Simulation summary

[r²SCAN] Y3Cu2In (space group P4/mmm): L* = 73, CIE 1976 a* coordinate = 2, b* = -2, C* = 2
[r²SCAN] La3ZrIn12 (space group P4/mmm): imaginary part of the interband dielectric function at 3 eV = 9.6, imaginary part of the interband dielectric function at 5 eV = 8.8
[r²SCAN+U+rVV10] CsZn2CrI8 (space group R-3): Js = 0.079 T
[r²SCAN] DyPtGa (space group Pnma): absorption cross section per unit volume of a small sphere in water from 400 to 700 nm = 21 μm²/μm³, absorption cross section per unit volume of a small sphere in water from 700 to 1350 nm = 6.3 μm²/μm³
[r²SCAN+rVV10] ordered Sr0.5Ca2.5P2 (space group C2/m): calculated direct band gap = 0.99 eV
[r²SCAN] LaZnTl (space group P63/mmc): ρ × λ (worst axis) = 47.1 ×10⁻¹⁶ Ω m², spin polarization of the current = -2 %
[r²SCAN] SrLaY2Ru (space group P4/mmm): unscreened Drude plasma energy = 2.57 eV, smallest principal value of unscreened ħω_p = 2.34 eV, first (lowest) plasmon energy = 10.46 eV, negative of the ratio of the real to the imaginary part of the permittivity at 633 nm = 0.06, solar absorptance of an opaque sample = 45 %, daylight transmission at 10 nm thickness = 30 %
[r²SCAN] Y2RuGa2 (space group C2/m): unscreened Drude plasma energy = 2.45 eV, smallest principal value of unscreened ħω_p = 2.22 eV, first (lowest) plasmon energy = 14.19 eV, negative of the ratio of the real to the imaginary part of the permittivity at 633 nm = 0.14, solar absorptance of an opaque sample = 45 %, daylight transmission at 10 nm thickness = 30 %
[r²SCAN+rVV10] La2PbSb (space group Cmcm): occupied Pb 6p band center relative to the Fermi level = -1.75 eV, n(Sb 5s) per atom summed over filled states = 1.5, occupied Sb 5s band center relative to the Fermi level = -8.80 eV, n(Sb 5p) per atom summed over filled states = 3.7, occupied Sb 5p band center relative to the Fermi level = -2.01 eV
[r²SCAN+rVV10] Y4BiSbSe2 (space group P2/m): first-neighbor distance r(Y–Se) = 2.92 angstrom, first-neighbor distance r(Y–Sb) = 3.04 angstrom, first-neighbor distance r(Y–Bi) = 3.07 angstrom
[r²SCAN] ordered LiGe0.5Si0.5Se2 (space group Pmn2_1): energy above the convex hull = 33 meV/atom, cohesive energy (E_coh) = 3.52 eV atom⁻¹, ρ = 3.75 g cm⁻³
[r²SCAN+rVV10] Bi4InSe7 (space group P-3m1): K0 = 33 GPa